Computed values

| formula | symmetry | system | theory | result | experiment |
|---|---|---|---|---|---|
| monoclinic BaPbO$_2$ | Cc | - | HSE06 | theoretical band gap 2.83 eV | - |
| rhombohedral SrCoGe$_2$O$_6$ | R$\bar{3}$ | - | r²SCAN+U | volume per atom 13.2 Å³ per atom | - |
| rhombohedral Ca$_2$TeI$_2$ | R$\bar{3}$m | - | rev-vdW-DF2 | ρ 4.18 g/cm^3; formation energy with respect to competing phases 1 meV atom⁻¹ | - |
| monoclinic RbCr$_5$Te$_8$ | C2/m | - | r²SCAN | volume per atom 27.9 Å³ per atom | - |
| tetragonal Li$_3$NiMn$_2$F$_{12}$ | I4$_1$md | - | HSE06 | largest local moment 3.28 μ_B; saturation magnetic polarisation J$_s$ 0.18 T; energetic preference for ferromagnetism over the lowest-lying alternative ordering -8 meV per magnetic atom | - |
| tetragonal MgAl$_2$Te$_4$ | I$\bar{4}$ | - | r²SCAN+rVV10 | total magnetic moment per atom 0.00 μ_B/atom | - |
| Cu3AlS4 | Pmn21 | - | r²SCAN+rVV10 | ρ 4.06 g/cm^3; formation energy with respect to competing phases 20 meV atom⁻¹; cohesive energy per atom 4.17 eV atom⁻¹; electronic density of states at the Fermi level N(E$_F$) 0.71 per eV per atom | - |
| monoclinic Ca$_3$Y$_5$Ni$_4$Si$_8$ | Pm | - | r²SCAN | theoretical band gap 0.00 eV | - |
| monoclinic Na$_3$LaBr$_6$ | C2 | - | r²SCAN+rVV10 | total magnetic moment per atom 0.00 μ_B/atom | - |
| trigonal Pb$_2$HgF$_6$ | P31c | gap: HSE06, wavelength: 589, thickness: 500 | PBEsol | theoretical Kane energy E$_P$ of the lowest direct interband transition 0.00 eV | - |
| orthorhombic CaHf$_2$O$_5$ | Cmcm | - | PBE | formation enthalpy -3.37 eV atom⁻¹ | - |
| Y2MnSi2 | Ibam | - | r²SCAN | volume per atom 22.4 Å³ per atom | - |
| tetragonal Rb$_2$MnVO$_4$ | I$\bar{4}$ | - | r²SCAN | formation enthalpy -2.17 eV atom⁻¹ | - |
| HfN | P63/mmc | - | r²SCAN | ρ 13.55 g/cm^3; cohesive energy per atom 7.34 eV atom⁻¹; electronic density of states at the Fermi level N(E$_F$) 0.167 per eV per atom | HfN (cubic, Fm-3m): density = 13.84 g/cm³ (theoretical), cohesive energy = 7.57 eV per atom (atomization energy from thermochemical data at 298 K) |
| tetragonal CsFeO$_2$ | I$\bar{4}$2d | transition: Néel | r²SCAN+U fit to orders, Monte Carlo | T_N (fit to magnetic configurations) 843 K | - |
| tetragonal MnNi$_2$Be$_2$ | P4/mmm | - | r²SCAN | ρ 6.47 g/cm^3; cohesive energy per atom 4.35 eV atom⁻¹; electronic density of states at the Fermi level N(E$_F$) 0.54 per eV per atom | - |
| LiZnN | F-43m | - | PBE | bulk modulus B 113 GPa | - |
| PdGe2 | Pa-3 | - | PBE | ρ 7.28 g/cm^3; formation energy with respect to competing phases 181 meV atom⁻¹; cohesive energy per atom 3.85 eV atom⁻¹; electronic density of states at the Fermi level N(E$_F$) 0.50 per eV per atom | - |
| CsNi2OF5 | I-4m2 | - | r²SCAN+U | volume per atom 14.4 Å³ per atom | - |
| rhombohedral MnFeCo$_3$ | R3m | transition: Curie | PBE force theorem, Monte Carlo | Curie temperature T$_C$ from force-theorem exchange parameters 1378 K | - |
| monoclinic Tl$_2$CdF$_4$ | C2/m | - | r²SCAN | theoretical min. direct gap 3.67 eV | - |
| tetragonal Mn2PtSn | I-4m2 | - | r²SCAN+rVV10 | largest local moment 3.95 μ_B; saturation magnetic polarisation J$_s$ 0.01 T; absolute spin polarisation at the Fermi level 6 %; energetic preference for ferromagnetism over the lowest-lying alternative ordering -97 meV per magnetic atom | - |
| tetragonal Cs$_2$MnSnS$_4$ | I$\bar{4}$ | - | PBE | largest local moment 3.94 μ_B; saturation magnetic polarisation J$_s$ 0.00 T; energetic preference for ferromagnetism over the lowest-lying alternative ordering -33 meV per magnetic atom | - |
| tetragonal MgBe$_4$O$_5$ | I$\bar{4}$ | - | r²SCAN | bulk modulus B 199 GPa | - |
| CsBaBi | P4/nmm | - | r²SCAN+rVV10 | ρ 4.93 g/cm^3; formation energy with respect to competing phases 46 meV atom⁻¹; cohesive energy per atom 2.74 eV atom⁻¹ | - |
| trigonal CsPaCl$_6$ | P$\bar{3}$1c | - | r²SCAN+rVV10 | total magnetic moment per atom 0.00 μ_B/atom | - |
| tetragonal Li$_4$NF | I4$_1$/a | - | PBEsol, at 300 K with vibrations | atomic volume at 300 K with phonon contributions (PBEsol) 9.86 Å³ per atom | - |
| monoclinic K$_2$AgVCl$_6$ | C2/m | - | r²SCAN+rVV10 | ρ 2.94 g/cm^3; formation energy with respect to competing phases 21 meV atom⁻¹; cohesive energy per atom 3.52 eV atom⁻¹ | - |
| GdFeO3-type BaZrS$_3$ | - | - | r²SCAN+rVV10 | ρ 4.34 g/cm^3; formation energy with respect to competing phases -32 meV atom⁻¹; cohesive energy per atom 5.65 eV atom⁻¹ | - |
| Sr2GaRuO6 | P4/mmm | - | r²SCAN | ρ 6.16 g/cm^3; cohesive energy per atom 5.25 eV atom⁻¹ | - |
| tetragonal Ta$_2$Ni$_2$In | P4/mbm | - | r²SCAN | total magnetic moment per atom 0.00 μ_B/atom | - |
| ferroelectric KH$_2$PO$_4$ | - | - | DD-r²SCANH | DD-r²SCANH E$_g$(min. direct) − E$_g$(fundamental) 0.02 eV | - |